- Ba2GeSi3 in Pnma: r2SCAN B0 34 GPa
- NaTa25Te6Se4 in P4, tetragonal: r2SCAN+rVV10 formation energy -0.31 eV per atom
- Ag7Nb8O24 in R3, rhombohedral: r2SCAN ρ 5.88 g cm⁻³, energy relative to competing phases 34 meV/atom, cohesive energy (E_coh) 5.69 eV per atom, D(EF) 0.40 per eV per atom
- orthorhombic CaTiO3 in Pnma: r2SCAN+U ρ 4.04 g cm⁻³, energy relative to competing phases -31 meV/atom [experimental value: density 3.98 g/cm³ (perovskite)]